Computed values

r²SCAN predicts that monoclinic Mo₈Nb₂Ta (space group C2/m, monoclinic) has a density of states N(E) averaged over approximately E_F ± 0.4 eV of 0.503 states/eV per atom.
r²SCAN predicts that monoclinic Zr₈NO₃ (space group C2/m, monoclinic) has a density of states N(E) averaged over approximately E_F ± 0.4 eV of 0.410 states/eV per atom.
PBEsol gives orthorhombic Nb₅TaSe₂₄I₂ (space group Cccm, orthorhombic) a θ_D from elastic constants of 130.9 K.
r²SCAN gives Ca(Ba) in orthorhombic BTO (space group Amm2, orthorhombic) (1 of 8 replaced) a calculated widest DOS gap near the Fermi level E_F of 2.650 eV and a calculated energy gap between occupied and unoccupied states of 2.650 eV. As measured, undoped BaTiO3 (P4mm) has a band gap of 3.1 eV (bulk).
r²SCAN gives a (1 0 0)-oriented surface of tetragonal AlZn₂Sc₂ (space group P4/mbm, tetragonal) (13.4 Å thick) a mean nearest-neighbour distance of 2.634 Å, a separation of the film's two opposite outermost atomic planes of 12.05 Å and a shortest interatomic distance of 2.467 Å.
SG4 predicts that a neutral In vacancy in Nb4InSiC2 (space group P-6m2) (32-atom cell, from the pure elements) (remark: doubtful: it includes the strain energy of another functional's geometry) has a defect formation energy of 2.68 eV.
rMS-RPBEl gives trigonal W₂Se₃Te (space group P3m1, trigonal) a calculated widest DOS gap near the Fermi level E_F of 0.662 eV and a calculated energy gap between occupied and unoccupied states of 0.662 eV.
vdW-DF3-opt1 predicts that a (112̄0)-oriented surface of hexagonal Hf₄SbAs₂P (space group P6̄m2, hexagonal) (9.4 Å thick) (remark: doubtful: it includes the strain energy of another functional's geometry) has a surface formation energy of 1.67 J m-2.
LDA gives a (1 0 0)-oriented surface of tetragonal GaAg₂CaS₄ (space group I4̄2m, tetragonal) (10.2 Å thick) a density of states N(E) averaged over approximately E_F ± 0.2 eV of 0.448 states/eV per atom.
PBEsol gives Sn substituting for Ta (site 1 of 2) in Zr2Ta2MoC5 (space group Cm) (1 in 6) a density of states N(E) averaged over approximately E_F ± 0.4 eV of 0.323 states/eV per atom.
vdW-DF2 predicts that neutral V(Ga) (site 4 of 6) in monoclinic Ga₈N₇P (space group Cm, monoclinic) (32-site supercell, all Δμ = 0 relative to the elemental phases) (remark: doubtful: it includes the strain energy of another functional's geometry) has a defect formation energy of 1.11 eV.
HSE06 gives zincblende indium(III) arsenide (space group F4̄3m, cubic) a calculated widest DOS gap near the Fermi level E_F of 0.374 eV and a calculated energy gap between occupied and unoccupied states of 0.374 eV. Measurements on InAs (F-43m) find a band gap of 0.36 eV (zinc blende).
MACE-MPA-0 (machine-learned potential) gives Ca2Rh2Sb (space group C2/c) an average volume per atom of 22.4 Å³/atom.
r²SCAN+D3(BJ) gives a neutral Sn-on-S antisite (site 1 of 5) in Mo3SnS5Se3 (space group P3m1) (36-atom cell) (remark: doubtful: the moment doesn't fit the electron count, so bands are partly filled on this k-mesh) a total magnetic moment per cell of 1.25 μ_B and a maximum local spin moment of 0.174 μ_B.
rVV10 gives BeTlSbCl6 (space group P3) an average electron effective mass of 1.29 m0.
LAK predicts that Ge(C) (next to 1 Si and 3 Ti) in trigonal Ti₂SiMoC₄ (space group P3m1, trigonal) (1 of 16 replaced) (remark: doubtful: it includes the strain energy of another functional's geometry) has a substitution energy E_sub of 3.38 eV.
PBEsol predicts that Ag(In) in cubic InCu₄Dy (space group F4̄3m, cubic) (1 of 4 replaced) (remark: doubtful: the run may have ended in a false, metastable or unconverged electronic or spin state) has an a-axis lattice constant of 7.108 Å, a doped-site bond distance d_avg, averaged over the 16 nearest neighbours of 2.957 Å and a relative change in volume per atom of -0.869 %.
r²SCAN gives a neutral U vacancy in USb (space group Fm-3m) (32-atom cell, Sb-rich) (remark: doubtful: it includes the strain energy of another functional's geometry) a defect formation energy of 0.76 eV.
HSE06+D3(BJ) predicts that neutral V(Se) (site 3 of 4) in trigonal Sn₄HfS₆Se₄ (space group P3m1, trigonal) (supercell size: 45 atoms) has a calculated widest DOS gap near the Fermi level E_F of 1.062 eV and a calculated energy gap between occupied and unoccupied states of 1.062 eV.
mBEEF predicts that a (1 0 0)-oriented surface of monoclinic Tl₂Na₃Br₅ (space group C2/m, monoclinic) (12.6 Å thick) has an EA of 2.84 eV.
vdW-DF2 gives trigonal Al₃Y₉S₂O (space group P3̄m1, trigonal) (remark: doubtful: the cell and its end members may not have kept one structure) a ΔH_mix relative to Y₃AlO (Pm3̄m) and Y₃AlS (Pm3̄m) of 4.192 meV/atom.
r²SCAN predicts that tetragonal In₂GeTe (space group I4̄2d, tetragonal) has a calculated band gap of 0.17 eV.
r²SCAN+SOC predicts that the (001) surface of MgYRh (space group Pnma) (12.7 Å film) has a calculated band gap of 0.00 eV.
PBEsol predicts that the (10-10) surface of TaFeB (space group P-62m) (15.3 Å film) has a magnetic moment per atom of 0.04 μB per atom.